Computed values

silicon–silicon bond cleavage of SiH<sub>2</sub>–SiH<sub>2</sub> in ring SiH<sub>2</sub>(SiH<sub>2</sub>)<sub>5</sub> by F⁻ in water, modelling amorphous silicon, associative attack at 1 molar etchant, with 3 more water molecules included explicitly by B3LYP-D4/C-PCM (remark: this method missed its lab check) -> Gibbs free energy at 25 °C of the upper point relative to the lower point (points taken from the ωB97M-V barrier) 117.8 kJ/mol
Si cluster model SiH<sub>2</sub>(SiH<sub>3</sub>)-H undergoing Si-H oxidation by peroxyacetic acid in water, oxidation by a one-step mechanism, 1 mol dm⁻³ etchant, 3 explicit water molecules added by B3LYP-D4/C-PCM (remark: this method missed its lab check) -> Gibbs free energy at 25 °C of the upper point relative to the lower point (points taken from the ωB97M-V barrier) 127.6 kJ/mol
Si-Si bond of Si(OH)-Si at a corner of an H-terminated ten-atom silicon cluster (a (111) surface model), oxidized by H<sub>2</sub>O<sub>2</sub> in the presence of HCl in water, multi-step oxidation pathway, 3 extra explicit waters, 1 mol L⁻¹ pre-associated etchant by B3LYP-D4/C-PCM (remark: this method missed its lab check) -> Gibbs free energy at 25 °C of the upper point relative to the lower point (points taken from the ωB97M-V barrier) 105.9 kJ/mol
water-induced In–As bond scission in aqueous In(OH)<sub>2</sub>(H<sub>2</sub>O)-AsH<sub>2</sub> (a molecular model of InAs), extra explicit H2O: 2, medium: pure water, reaction: hydrolysis by B3LYP-D4/C-PCM (remark: this method missed its lab check; the metal has fewer neighbors than in many solids, so may react far more easily than its film; the metal may hold too few waters; ωB97M-V's barriers on metals are below measured ones) -> Gibbs free energy at 25 °C of the upper point relative to the lower point (points taken from the ωB97M-V barrier) 102.2 kJ/mol
aqueous InCl<sub>2</sub>(H<sub>2</sub>O)-OIn(OH)<sub>2</sub>(H<sub>2</sub>O) + F⁻ reaction (In–O cleavage, In<sub>2</sub>O<sub>3</sub> cluster model), explicit solvation by 3 further H2O, 1 mol dm⁻³ etchant, mechanism in which the metal first coordinates the new ligand by B3LYP-D4/C-PCM (remark: this method missed its lab check; the metal has fewer neighbors than in many solids, so may react far more easily than its film; the metal may hold too few waters; ωB97M-V's barriers on metals are below measured ones; forms with a further bridge, which can be much lower, were left out) -> Gibbs free energy at 25 °C of the upper point relative to the lower point (points taken from the ωB97M-V barrier) 39.4 kJ/mol
the aqueous oxidation of the Si-Ge bond of Si(GeH3)3-GeH3 (a cluster model of SiGe) by H2O2 with HCl, 3 further explicit waters, etchant at 1 mol/L, its parts already together, one-step oxidation by B3LYP-D4/C-PCM (remark: this method missed its lab check; ωB97M-V's barriers for Ge and SiGe are far above those from measured etch rates) -> Gibbs free energy at 25 °C of the upper point relative to the lower point (points taken from the ωB97M-V barrier) 126.6 kJ/mol
the aqueous cleavage of the B-O bond of B(OH)2-OSi(OH)3 (a cluster model of borosilicate glass) by water, 4 further explicit waters, in pure water, associative path by B3LYP-D4/C-PCM (remark: this method missed its lab check) -> Gibbs free energy at 25 °C of the upper point relative to the lower point (points taken from the ωB97M-V barrier) 47.6 kJ/mol
the aqueous cleavage of the Ge-Ge bond of GeH(GeH3)2-GeH3 (a cluster model of germanium) by OH⁻ with N(CH3)4⁺, 3 further explicit waters, etchant at 1 mol/L, its parts already together, direct path with no adduct by B3LYP-D4/C-PCM (remark: this method missed its lab check; ωB97M-V's barriers for Ge and SiGe are far above those from measured etch rates) -> Gibbs free energy at 25 °C of the upper point relative to the lower point (points taken from the ωB97M-V barrier) 107.1 kJ/mol
the aqueous cleavage of the Si-Ge bond of SiH2(OH)-GeH3 (a cluster model of SiGe) by NH2O⁻, 3 further explicit waters, etchant at 1 mol/L, associative path by B3LYP-D4/C-PCM (remark: this method missed its lab check; ωB97M-V's barriers for Ge and SiGe are far above those from measured etch rates) -> Gibbs free energy at 25 °C of the upper point relative to the lower point (points taken from the ωB97M-V barrier) 43.6 kJ/mol
Si–O bond cleavage in water of the SiON model cluster Si(NH<sub>2</sub>)(OH)<sub>2</sub>–OSiH<sub>3</sub> by HF with added HCl, associative reaction path, 1 M etchant as a preformed complex, 3 added explicit waters by B3LYP-D4/C-PCM (remark: this method missed its lab check; probably overstates the barrier, as another protonated group would leave first) -> Gibbs free energy at 25 °C of the upper point relative to the lower point (points taken from the ωB97M-V barrier) 38.7 kJ/mol
aqueous cleavage of the Si-O bond of Si(CH3)(OH)2-OSiH3 (a cluster model of a low-k organosilicate) by acetic acid, associative attack at 1 molar etchant, with 3 more water molecules included explicitly by B3LYP-D4/C-PCM (remark: this method missed its lab check) -> Gibbs free energy at 25 °C of the upper point relative to the lower point (points taken from the ωB97M-V barrier) 86.4 kJ/mol
F⁻-induced Ge-Ge bond breaking in GeH<sub>2</sub>(GeH<sub>3</sub>)-GeH<sub>3</sub> (a germanium cluster model) in water, 1 M etchant, +2 explicit H2O, direct reaction, no adduct formed by B3LYP-D4/C-PCM (remark: this method missed its lab check; ωB97M-V's barriers for Ge and SiGe are far above those from measured etch rates) -> Gibbs free energy at 25 °C of the upper point relative to the lower point (points taken from the ωB97M-V barrier) 152.0 kJ/mol
SiH<sub>2</sub>(SiH<sub>2</sub>)<sub>5</sub> + HF<sub>2</sub>⁻ reaction in water (Si-Si cleavage at SiH<sub>2</sub>-SiH<sub>2</sub>, ring cluster model of a-Si), associative attack at 1 molar etchant, with 3 more water molecules included explicitly by B3LYP-D4/C-PCM (remark: this method missed its lab check) -> Gibbs free energy at 25 °C of the upper point relative to the lower point (points taken from the ωB97M-V barrier) 120.0 kJ/mol
the aqueous cleavage of the Si-O bond of Si(OH)3-OSi(NH2)3 (a cluster model of silicon oxynitride) by HF, 3 further explicit waters, etchant at 1 mol/L, associative path by B3LYP-D4/C-PCM (remark: this method missed its lab check) -> Gibbs free energy at 25 °C of the upper point relative to the lower point (points taken from the ωB97M-V barrier) 60.8 kJ/mol
the aqueous oxidation of the Si-Si bond of Si(SiH3)3-SiH3 (a cluster model of silicon) by H2O2 with F⁻, 3 further explicit waters, etchant at 1 mol/L, its parts already together, multistep oxidation by B3LYP-D4/C-PCM (remark: this method missed its lab check) -> Gibbs free energy at 25 °C of the upper point relative to the lower point (points taken from the ωB97M-V barrier) 103.4 kJ/mol